First-principles data

Calculations on CO-precovered Ru(0001) (7.9 CO per nm²) with adsorbed CHC (in-plane cell area 1.02 nm²) with rev-vdW-DF2 yield a q_Bader(ads) of -0.68 e, a ΔWF on adsorption of 0.14 eV and a highest harmonic vibrational frequency of the adsorbate of 3032 cm^-1.